Computed values

compound  space group  system  functional  result
orthorhombic Sn2CdPb3S6  Cmmm, no. 65  +0.75% isotropic strain within the (100) plane  r²SCAN  longest distance from Pb to its first shell of neighbours 3.268 Å; strain normal to the (100) plane -0.218 %
orthorhombic PbZrO3 (PZO)  Cmcm, no. 63  uniaxial [100] strain of +2.4%  r²SCAN  longest distance from Pb to its first shell of neighbours 2.727 Å; mean transverse strain -0.536 %
orthorhombic PbSnGe2  Pmm2, no. 25  -0.8% isotropic strain within the (100) plane  GGA-PBEsol  longest distance from Pb to its first shell of neighbours 2.855 Å; strain normal to the (100) plane 0.816 %
monoclinic SnPb5S4Se2  C2/m, no. 12  uniaxial [010] strain of -3%  GGA-PBE  longest distance from Pb to its first shell of neighbours 3.080 Å; mean transverse strain 0.925 %
SnPbGeSi  Pmm2  +3% biaxial strain in the (001) plane  GGA-PBEsol  longest distance from Pb to its first shell of neighbours 2.736 Å; strain normal to the (001) plane -2.933 %
PbSnSSe  Pm  -3% biaxial strain in the (001) plane  rev-vdW-DF2  longest distance from Pb to its first shell of neighbours 3.583 Å; strain normal to the (001) plane 1.504 %
monoclinic CdPbS2  Cm, no. 8  uniaxial [001] strain of -1.5%  GGA-PBE  longest distance from Pb to its first shell of neighbours 3.016 Å; mean transverse strain 0.513 %
monoclinic ordered PbSnSe0.5S0.5Te  Pm, no. 6  -1% isotropic strain within the (001) plane  GGA-PBE  longest distance from Pb to its first shell of neighbours 3.422 Å; strain normal to the (001) plane 1.124 %
orthorhombic PbRb2O3  Cmcm, no. 63  uniaxial [100] strain of +0.8%  GGA-PBEsol  longest distance from Pb to its first shell of neighbours 2.193 Å; mean transverse strain -0.162 %
PbTeO3  P21/m  +2% uniaxial strain along [010]  r²SCAN  longest distance from Pb to its first shell of neighbours 2.712 Å; mean transverse strain -0.727 %
monoclinic TiSn2Pb3O9  Pm, no. 6  -0.8% isotropic strain within the (001) plane  GGA-PBEsol  longest distance from Pb to its first shell of neighbours 2.757 Å; strain normal to the (001) plane 0.813 %
PbS2O5  P21/c  +1% biaxial strain in the (001) plane  GGA-PBEsol  longest distance from Pb to its first shell of neighbours 3.178 Å; strain normal to the (001) plane -0.227 %